Calculated properties

LAK on r2SCAN geometries predicts that an O atom (bonded to 3 Ga; 3.21 Å from the defect) at an O vacancy holding one H (charge +1; as H on metal; the missing O was bonded to 1 In and 2 Ga; nearest metals Ga at 1.7 Å, In at 2.1 Å, Ga at 2.3 Å, Ga at 3.2 Å and Ga at 3.4 Å) in amorphous In-Ga oxide (In:Ga = 1:5) (remark: such values missed their lab check; a learned potential made the glass) has an electric quadrupole coupling constant C_Q of the O-17 nucleus of 4.39 MHz.
HSE06 on r2SCAN geometries gives an O atom (bonded to 4 In; 3.50 Å from the defect) (the lower in coupling of 2 such) at an O vacancy (charge +2; the missing O was bonded to 3 In; nearest metals In at 2.2 Å, In at 2.3 Å, In at 2.4 Å, In at 3.1 Å and In at 3.2 Å) in a-In₂O₃ (remark: such values missed their lab check; a learned potential made the glass) an electric quadrupole coupling constant C_Q of the O-17 nucleus of -3.05 MHz.
r²SCAN gives an O atom (neighbours Ga at 1.82 Å (which has 4 O), In at 2.06 Å (6 O), In at 2.20 Å (4 O); 2.41 Å from the defect) at an O vacancy with one H 2.6 Å away (charge -1; as H on metal; the missing O was bonded to 3 In; the metals nearest to the vacant site are In at 1.5 Å, In at 2.0 Å, In at 2.3 Å, Ga at 3.1 Å and Zn at 3.2 Å) in amorphous In-Ga-Zn oxide (In:Ga:Zn = 2:3:1) (remark: such values missed their lab check; a learned potential made the glass; metals trap two of the electrons, and in HSE06 such forms are almost never as stable as charge +1) an electric quadrupole coupling constant C_Q of the O-17 nucleus of 4.45 MHz and an asymmetry parameter of the nuclear quadrupole interaction of 0.53.
LAK on r2SCAN geometries gives an O atom (bonded to 3 In and 1 Zn at 2.17 to 2.44 Å) in amorphous In-Ga-Zn-O (In:Ga:Zn = 10:1:1) (defect-free quenched configuration #6) (remark: such values missed their lab check; a learned potential made the glass; the sign means little, as η is near 1) an electric quadrupole coupling constant C_Q of the O-17 nucleus of -1.56 MHz.
r²SCAN gives an O atom (bonded to 1 Ga and 2 Zn; 3.11 Å from the defect) at interstitial H (charge +1; as a hydroxyl; nearest metals Zn at 2.4 Å, Zn at 2.5 Å, Zn at 2.5 Å, Zn at 2.6 Å and Zn at 2.6 Å) in amorphous Ga-Zn-O with Ga:Zn = 1:5 (remark: such values missed their lab check; a learned potential made the glass) an electric quadrupole coupling constant C_Q of the O-17 nucleus of 5.97 MHz and an asymmetry parameter of the nuclear quadrupole interaction of 0.43.
LAK on r2SCAN geometries gives an O atom (bonded to 3 In and 1 Zn; 4.00 Å from the defect) at an O vacancy holding two H (charge +2; as one H on metal and a hydroxyl; the missing O was bonded to 1 In and 3 Zn; nearest metals Zn at 1.9 Å, Zn at 2.0 Å, In at 2.2 Å, Zn at 2.2 Å and Zn at 2.8 Å) in amorphous In-Zn oxide (In:Zn = 1:2) (remark: such values missed their lab check; a learned potential made the glass) an electric quadrupole coupling constant C_Q of the O-17 nucleus of 2.75 MHz.
r2SCAN with semicore states gives an O atom (bonded to 1 Ga and 3 Zn at 1.94 to 2.24 Å) in amorphous In-Ga-Zn-O (In:Ga:Zn = 2:1:3) (defect-free quenched configuration #5) (remark: such values missed their lab check; a learned potential made the glass) an electric quadrupole coupling constant C_Q of the O-17 nucleus of 2.71 MHz.
HSE06 on r2SCAN geometries gives an O atom (bonded to 3 In; 2.45 Å from the defect) at an O vacancy holding one H (charge -1; as H on metal; the missing O was bonded to 3 In; nearest metals In at 1.4 Å, In at 2.2 Å, In at 2.6 Å, In at 3.6 Å and Ga at 3.8 Å) in amorphous In-Ga-Zn-O (In:Ga:Zn = 4:1:1) (remark: such values missed their lab check; a learned potential made the glass; metals trap two of the electrons, and in HSE06 such forms are almost never as stable as charge +1; includes a lasting rearrangement of the glass) an electric quadrupole coupling constant C_Q of the O-17 nucleus of 3.78 MHz.